Computed values

[hybrid DFT (HSE06)] baddeleyite (O₂Zr), complex of a C-on-O substitution and a Si-on-Zr substitution (C(O)–Si(Zr)), charge -1, spin 1/2, on the O site with 4 Zr at a mean 2.21 Å, about C1 symmetry, nucleus: Zr with 6 O at 2.07 to 2.31 Å and 1 C at 2.57 Å, 2.57 Å from the atom with the most spin (remark: this charge is never the stable one): quadrupole coupling eQVzz/h of ⁹¹Zr = -30.6 MHz, field-gradient asymmetry η = 0.23, net spin on the atom (in its Voronoi cell) = 0.017 electrons, net s spin on the atom (in its PAW sphere) = 0.002 electrons, net p spin on the atom (in its PAW sphere) = 0.001 electrons, net d spin on the atom (in its PAW sphere) = 0.006 electrons
[DD-PBE0 on HSE06 geometries] HfO₄Zr (#7), complex of an Al-on-Hf substitution and a La-on-Zr substitution (Al(Hf)–La(Zr)), polar orthorhombic phase, Hf and Zr in alternate (001) planes, charge -1, spin 1/2, about C1 symmetry, nucleus: Zr with 7 O at 2.06 to 2.28 Å, 2.14 Å from the atom with the most spin (remark: this charge is never the stable one): quadrupole coupling eQVzz/h of ⁹¹Zr = 30.2 MHz, net spin on the atom (in its Voronoi cell) = -0.018 electrons